HBr adsorbed on fluorinated anatase TiO2(001), with 4.7 terminal F per nm², coverage 0.78 per nm², intact | r²SCAN+rVV10 (remark: the real surface's reconstruction is left out) | surface deformation energy 0.70 eV | distortion energy of the adsorbate, E_dist,ads 0.06 eV | ΔE_int of the deformed adsorbate and slab -1.22 eV | E_ads,nl (nonlocal dispersion part of the adsorption energy) -0.22 eV | zero-point vibrational energy difference upon adsorption 0.05 eV | highest harmonic vibrational frequency of the adsorbate 1808 cm^-1
Sn(NMe2)4 adsorbed on GaN(0001), with OH on three in four of the top Ga atoms and H2O on the rest, coverage 0.95 per nm², intact | r²SCAN+rVV10 (remark: the slab has an unscreened polarization field; the surface is metastable, as it has a lower form) | surface deformation energy 0.15 eV | distortion energy of the adsorbate, E_dist,ads 0.21 eV | ΔE_int of the deformed adsorbate and slab -1.34 eV | E_ads,nl (nonlocal dispersion part of the adsorption energy) -0.66 eV
N adatom on clean Ag(111), adsorbate surface density 0.87 × 10¹⁸ m⁻² | r²SCAN+rVV10 | surface deformation energy 0.11 eV | ΔE_int of the deformed adsorbate and slab -2.00 eV | E_ads,nl (nonlocal dispersion part of the adsorption energy) -0.13 eV | zero-point vibrational energy difference upon adsorption 0.07 eV | highest harmonic vibrational frequency of the adsorbate 397 cm^-1
O3 on C(111):H (diamond, one H per topmost C), not dissociated, surface concentration 1.14E14 cm-2 | r²SCAN+rVV10 (remark: the gap nearly closes, so it's sensitive to the cell and method) | surface deformation energy 0.02 eV | distortion energy of the adsorbate, E_dist,ads 0.08 eV | ΔE_int of the deformed adsorbate and slab -0.73 eV | E_ads,nl (nonlocal dispersion part of the adsorption energy) -0.13 eV | zero-point vibrational energy difference upon adsorption 0.00 eV | highest harmonic vibrational frequency of the adsorbate 1087 cm^-1
SiH2Cl2 on AlN(0001) with 0.75 F per top Al atom, not dissociated, surface concentration 1.00E14 cm-2 | r²SCAN+rVV10 (remark: the slab has an unscreened polarization field; at best metastable, as a reacted form is lower in r2SCAN+rVV10; a bond of the surface opens) | surface deformation energy 1.04 eV | distortion energy of the adsorbate, E_dist,ads 0.10 eV | ΔE_int of the deformed adsorbate and slab -2.73 eV | E_ads,nl (nonlocal dispersion part of the adsorption energy) -0.34 eV | zero-point vibrational energy difference upon adsorption 0.04 eV | highest harmonic vibrational frequency of the adsorbate 2353 cm^-1
SiMe4 adsorbed on α-cristobalite SiO2(101) with 4.9 F per nm², coverage 0.61 per nm², intact | r²SCAN+rVV10 | surface deformation energy 0.00 eV | distortion energy of the adsorbate, E_dist,ads 0.00 eV | ΔE_int of the deformed adsorbate and slab -0.36 eV | E_ads,nl (nonlocal dispersion part of the adsorption energy) -0.25 eV
CoCp2 adsorbed on θ-TaN(0001), with a full layer of NH in the places of the next N, not dissociated, surface concentration 1.12E14 cm-2 | r²SCAN+rVV10 (remark: the program warned about an electronic state; an idealized termination) | surface deformation energy 0.00 eV | distortion energy of the adsorbate, E_dist,ads 0.00 eV | ΔE_int of the deformed adsorbate and slab -0.63 eV | E_ads,nl (nonlocal dispersion part of the adsorption energy) -0.49 eV
CHF3 on amorphous HfO2 bearing 6.7 nm⁻² F, not dissociated, surface concentration 0.84E14 cm-2 | r²SCAN+rVV10 (remark: one small patch, and a learned potential made the glass; the surface is metastable, as it has a lower form) | surface deformation energy 0.06 eV | distortion energy of the adsorbate, E_dist,ads 0.04 eV | ΔE_int of the deformed adsorbate and slab -0.79 eV | E_ads,nl (nonlocal dispersion part of the adsorption energy) -0.27 eV | zero-point vibrational energy difference upon adsorption 0.03 eV | highest harmonic vibrational frequency of the adsorbate 3169 cm^-1